{"compound": "Ba2CaIn2Sb4", "space_group": "C2/m", "method": "DFT (r2SCAN)", "lattice parameter a [Å]": 17.04, "lattice parameter b [Å]": 5.151, "unit-cell parameter c [Å]": 7.360}
{"compound": "AlGeTa₄", "space_group": "P4/mcc", "system": "Ti atom occupying a Ta lattice site (Ti_Ta), substituted fraction x = 1/16", "method": "DFT (r2SCAN)", "lattice parameter a [Å]": 6.273, "unit-cell parameter c [Å]": 5.143, "average bond length at the dopant site (15 nearest neighbors) [Å]": 3.063, "per-atom volume change ΔV/V0 [%]": -0.185}
{"compound": "Ba₃BiO₉Rh₂", "space_group": "P3̄m1", "method": "DFT (r2SCAN)", "lattice parameter a [Å]": 5.854, "unit-cell parameter c [Å]": 7.203}
{"compound": "Al₂BiPd₉", "space_group": "P4/mmm", "system": "Cu atom occupying a Pd lattice site (Cu_Pd) (site 1 of 4), substituted fraction x = 1/36", "method": "DFT (r2SCAN)", "lattice parameter a [Å]": 3.967, "unit-cell parameter c [Å]": 11.71, "average bond length at the dopant site (12 nearest neighbors) [Å]": 2.850, "per-atom volume change ΔV/V0 [%]": -0.328}
{"compound": "B₃InP₄", "space_group": "P4̄m2", "system": "Se atom occupying a P lattice site (Se_P) (next to 4 B), 6.25% Se doping", "method": "DFT (r2SCAN)", "lattice parameter a [Å]": 3.396, "unit-cell parameter c [Å]": 10.17, "average bond length at the dopant site (4 nearest neighbors) [Å]": 2.185, "per-atom volume change ΔV/V0 [%]": 1.259}
{"compound": "AuGe₂Zr", "space_group": "C2/m", "system": "Ga atom occupying an Au lattice site (Ga_Au), substituted fraction x = 1/8", "method": "DFT (r2SCAN)", "lattice parameter a [Å]": 5.481, "lattice parameter b [Å]": 5.481, "unit-cell parameter c [Å]": 10.00, "average bond length at the dopant site (8 nearest neighbors) [Å]": 2.713, "per-atom volume change ΔV/V0 [%]": -0.319}
{"compound": "Al₇As₇InSb", "space_group": "Cm", "method": "DFT (r2SCAN)", "lattice parameter a [Å]": 13.54, "lattice parameter b [Å]": 4.096, "unit-cell parameter c [Å]": 14.21}
{"compound": "2H-tantalum(IV) selenide", "system": "Sr atom occupying a Ta lattice site (Sr_Ta), substituted fraction x = 1/8", "method": "r2SCAN+D3(BJ)", "lattice parameter a [Å]": 3.544, "unit-cell parameter c [Å]": 12.88, "average bond length at the dopant site (6 nearest neighbors) [Å]": 2.837, "per-atom volume change ΔV/V0 [%]": 4.961}
{"compound": "AuAl", "space_group": "Pnma", "method": "DFT (r2SCAN)", "lattice parameter a [Å]": 6.176, "lattice parameter b [Å]": 3.547, "unit-cell parameter c [Å]": 6.298, "crystal density [g/cc]": 10.78, "mean nearest-neighbour distance [Å]": 2.592, "shortest interatomic distance [Å]": 2.592, "expt.": "AuAl (distorted MnP (B31) type, P21/m): density 11 g/cm³ (X-ray density, Guinier X-ray diffraction)"}
{"compound": "As₃GeRh₆Sr", "space_group": "P6̄m2", "method": "DFT (r2SCAN)", "lattice parameter a [Å]": 7.226, "unit-cell parameter c [Å]": 3.836}
{"compound": "Hf4AuZnC2", "space_group": "P-6m2", "system": "O substituting for C, 1 in 8", "method": "DFT (r2SCAN)", "lattice parameter a [Å]": 3.267, "unit-cell parameter c [Å]": 14.05, "average bond length at the dopant site (6 nearest neighbors) [Å]": 2.306, "per-atom volume change ΔV/V0 [%]": -0.605}
{"compound": "BiIn₃Sn", "space_group": "C2/m", "method": "DFT (PBEsol)", "lattice parameter a [Å]": 11.67, "lattice parameter b [Å]": 4.322, "unit-cell parameter c [Å]": 10.75, "crystal density [g/cc]": 8.236, "mean nearest-neighbour distance [Å]": 3.205, "β (conventional cell) [°]": 91.47}
{"compound": "Cd2Zn2S3Se", "space_group": "R3m", "system": "Au substituting for Cd (site 1 of 4), 1 in 12", "method": "DFT (r2SCAN)", "lattice parameter a [Å]": 3.979, "unit-cell parameter c [Å]": 80.30, "average bond length at the dopant site (4 nearest neighbors) [Å]": 2.482, "per-atom volume change ΔV/V0 [%]": -0.904}
{"compound": "Au₃Ba₂GeZn₄", "space_group": "P4̄m2", "method": "DFT (r2SCAN)", "lattice parameter a [Å]": 4.610, "unit-cell parameter c [Å]": 10.56}
{"compound": "SSe₇Sn₄", "system": "isolated sheet", "method": "DFT (r2SCAN)", "lattice parameter a [Å]": 3.819, "lattice parameter b [Å]": 13.21, "out-of-plane distance between the outermost atoms [Å]": 3.231}
{"compound": "AgITe₃", "space_group": "Pmna", "system": "S atom occupying a Te lattice site (S_Te) (3-fold site), substituted fraction x = 1/24", "method": "DFT (r2SCAN)", "lattice parameter a [Å]": 16.36, "lattice parameter b [Å]": 4.969, "unit-cell parameter c [Å]": 8.846, "average bond length at the dopant site (3 nearest neighbors) [Å]": 2.512, "per-atom volume change ΔV/V0 [%]": -1.047}